First-principles data

r²SCAN predicts that a neutral gallium vacancy (V_Ga) in NbPt6Ga (P4/mmm) (32-atom cell) has a density of states N(E) averaged over approximately E_F ± 0.4 eV of 0.467 states/eV per atom.
MS1 predicts that the neutral boron interstitial (B_i) in Ba7Bi3O2 (I4/mmm) (24-atom cell) (remark: doubtful: the average over energy may be far from the value at the Fermi level itself, and can even change the other way) has a density of states N(E) averaged over approximately E_F ± 0.4 eV of 0.287 states/eV per atom.
HSE06 predicts that Sn substituting for Sb in Hf6InSb (Pm-3) (1 in 4) has a density of states N(E) averaged over approximately E_F ± 0.4 eV of 0.827 states/eV per atom.
r²SCAN predicts that Ca5Ir2Bi (Fmmm) has a density of states N(E) averaged over approximately E_F ± 0.4 eV of 0.414 states/eV per atom.
r²SCAN predicts that YIr2GaSi (P4/nmm) has a density of states N(E) averaged over approximately E_F ± 0.4 eV of 0.486 states/eV per atom.
PBEsol gives Cd substituting for Ca in SrCa2Zn2 (P4/mbm) (25% Cd) a density of states N(E) averaged over approximately E_F ± 0.4 eV of 0.719 states/eV per atom.
r2SCAN+D3(BJ)-ATM gives a neutral V-on-Ta antisite (site 2 of 2) in Ta2NbV3N6 (P-6) (36-atom cell) a density of states N(E) averaged over approximately E_F ± 0.4 eV of 0.267 states/eV per atom.
r²SCAN predicts that Sc2BiTe (R-3m) has a density of states N(E) averaged over approximately E_F ± 0.4 eV of 0.589 states/eV per atom.
HSE06 gives a phosphorus atom occupying a nitrogen lattice site (P_N) (next to 6 V) in Ti2V2CN3 (R-3m) (1 in 12) a density of states N(E) averaged over approximately E_F ± 0.4 eV of 0.150 states/eV per atom, an electron spin polarization in an energy window around E_F of -38.36 %, a net spin magnetic moment per cell of 4.117 Bohr magnetons and a largest on-site spin moment of 1.804 Bohr magnetons.
SCAN+rVV10 predicts that Au4In (C2/m) has a density of states N(E) averaged over approximately E_F ± 0.4 eV of 0.284 states/eV per atom.
AM05 gives a tantalum atom occupying a niobium lattice site (Ta_Nb) (15-fold site) in Nb4Cu3 (Cmmm) (1 in 16) a density of states N(E) averaged over approximately E_F ± 0.4 eV of 0.895 states/eV per atom.
PBEsol predicts that Ti10B3C3Si4 (P2/m) has a density of states N(E) averaged over approximately E_F ± 0.4 eV of 0.335 states/eV per atom and a ΔE_mix vs. R-3m Ti5C3Si2 and R-3m Ti5B3Si2 of -6.147 meV atom⁻¹.
PBEsol predicts that a neutral Nb-on-Zr antisite in a sheet of HfZrNbS6 (36-atom cell) has a density of states N(E) averaged over approximately E_F ± 0.4 eV of 0.365 states/eV per atom.
LDA predicts that Cu substituting for Ta in 2H-TaSe2 (P63/mmc) (1 in 8) has a density of states N(E) averaged over approximately E_F ± 0.4 eV of 0.538 states/eV per atom.
SOGGA11 predicts that a neutral antimony vacancy (V_Sb) in ZrNbSb (Pnma) (24-atom cell) has a density of states N(E) averaged over approximately E_F ± 0.4 eV of 0.633 states/eV per atom.
PBEsol predicts that ScTiIrCo (F-43m) has a density of states N(E) averaged over approximately E_F ± 0.4 eV of 0.682 states/eV per atom, an electron spin polarization in an energy window around E_F of 18.34 % and a largest on-site spin moment of 0.981 Bohr magnetons.
vdW-DF2 predicts that WIr3 (Pm-3m) has a density of states N(E) averaged over approximately E_F ± 0.4 eV of 0.810 states/eV per atom.
v2-sregTM gives HfFe4Pd (F-43m) a density of states N(E) averaged over approximately E_F ± 0.4 eV of 0.885 states/eV per atom, an electron spin polarization in an energy window around E_F of -32.52 % and a largest on-site spin moment of 2.252 Bohr magnetons.
PBEsol gives In substituting for Ru in RuN2 (Pnnm) (1 in 8) a density of states N(E) averaged over approximately E_F ± 0.4 eV of 0.367 states/eV per atom.
vdW-DF2 predicts that a neutral Zn-on-Pd antisite in SrPdZnGa2 (I-4m2) (25-atom cell) has a density of states N(E) averaged over approximately E_F ± 0.4 eV of 0.469 states/eV per atom.
r²SCAN predicts that a neutral native phosphorus interstitial (P_i) in Al2NP (P-4m2) (32-atom cell) (remark: doubtful: the average over energy may be far from the value at the Fermi level itself, and can even change the other way) has a density of states N(E) averaged over approximately E_F ± 0.4 eV of 0.103 states/eV per atom.
HSE06 predicts that neutral antisite palladium on the scandium sublattice (Pd_Sc) in MgScPdNi (F-43m) (32-atom cell) has a density of states N(E) averaged over approximately E_F ± 0.4 eV of 0.447 states/eV per atom.
r2SCAN+rVV10 predicts that a neutral hafnium vacancy (V_Hf) (14-fold site) in Hf6FeGe2 (P31m) (27-atom cell) has a density of states N(E) averaged over approximately E_F ± 0.4 eV of 0.814 states/eV per atom.
PBEsol predicts that Ba2Al3 (P-1) has a density of states N(E) averaged over approximately E_F ± 0.4 eV of 0.631 states/eV per atom.